clean (10-10) face of InN, neutral C atom on N's site, 1.61 nm² cell by r²SCAN+rVV10 => Bader charge of the C atom (in the top atomic layer) -1.13 e, Bader charge of the C atom (in the second atomic layer) -1.38 e, Bader charge of the C atom (in the third atomic layer) -1.37 e, Bader charge of the C atom (in the fourth atomic layer) -1.40 e, Bader charge of the C atom (in the sixth atomic layer) -1.37 e
HfSiO4 in I41/amd, interstitial C by r²SCAN => Bader charge of the C atom (defect charge +4) 2.31 e, Bader charge of the C atom (defect charge +2) 1.10 e, Bader charge of the C atom (defect charge 0) -0.13 e, Bader charge of the C atom (defect charge -1) -0.80 e, Bader charge of the C atom (defect charge -2) -1.32 e
rhombohedral BaTiO3, carbon at the titanium position by r²SCAN => Bader charge of the C atom (defect charge +4) 2.26 e, Bader charge of the C atom (defect charge 0) 2.29 e
HfO2 in Pca21, interstitial C by r²SCAN => Bader charge of the C atom (defect charge +4) 2.31 e, Bader charge of the C atom (defect charge +2) 1.12 e, Bader charge of the C atom (defect charge +1) 0.57 e, Bader charge of the C atom (defect charge 0) 0.05 e, Bader charge of the C atom (defect charge -1) -0.48 e, Bader charge of the C atom (defect charge -2) -0.97 e
2H-MoSe2 in P63/mmc, C on Mo's site by r²SCAN+rVV10 (remark: this charge state isn't settled) => Bader charge of the C atom (defect charge 0) -0.76 e
rhombohedral LiNbO3 in R3c, carbon at the oxygen position by r²SCAN => Bader charge of the C atom (defect charge +4) 1.24 e, Bader charge of the C atom (defect charge -2) -1.46 e
ferroelectric LiTaO3 in R3c, C on Li's site by r²SCAN => Bader charge of the C atom (defect charge +3) 2.34 e, Bader charge of the C atom (defect charge +1) 1.22 e
B20 RuSi, interstitial carbon by r²SCAN => Bader charge of the C atom (defect charge +2) -1.80 e, Bader charge of the C atom (defect charge 0) -1.95 e